Simulation summary

BaF₃ (#59)
functional: HSE06
magnitude of the largest F magnetic moment within atomic spheres: 0.47 Bohr magnetons

Ni₃TeSe (#11)
functional: HSE06
magnitude of the largest Ni magnetic moment within atomic spheres: 0.83 Bohr magnetons
magnitude of the largest Se magnetic moment within atomic spheres: 0.11 Bohr magnetons

RbSrUCl6 (P-31c)
functional: HSE06
magnitude of the largest U magnetic moment within atomic spheres: 2.72 Bohr magnetons

K₂UBrCl₆ (#1)
functional: HSE06
magnitude of the largest U magnetic moment within atomic spheres: 1.06 Bohr magnetons